compound & case & method & remark & relative stacking energy (AbA BaB set to zero) [meV per unit cell] & van der Waals gap (distance between facing atomic planes) [angstrom] \\
\hline
bilayer of H-WSTe (Te-W-S from the bottom) on H-WSTe (S-W-Te from the bottom) in AbA AcA stacking & atomic planes listed from the bottom, A/B/C for anions and a/b/c for cations & LDA & not checked against measurements & 89.00 & 4.151 \\
antiparallel bilayer of H-WTe2 in AbA AcA stacking & atomic planes listed from the bottom, A/B/C for anions and a/b/c for cations & r2SCAN+rVV10 & not checked against measurements & 92.48 & 4.235 \\